DFT results

Q: What does PBEsol give for AgAlSe2 (space group P3m1) (+0.5% uniaxial strain along [1-100])?
A: The computed lowest direct band-gap energy E_dir is 1.013 eV.
In experiments on unstrained AgAlSe2 (chalcopyrite, I-42d), the band gap is 2.55 eV.

Task: estimate the r²SCAN result for AuAgCs3Cl2Br3 (space group No. 107).
Answer: reciprocal of the direction-averaged inverse hole effective mass 2.599 m₀ and highest zone-center phonon frequency of the computed cell 187.2 cm⁻¹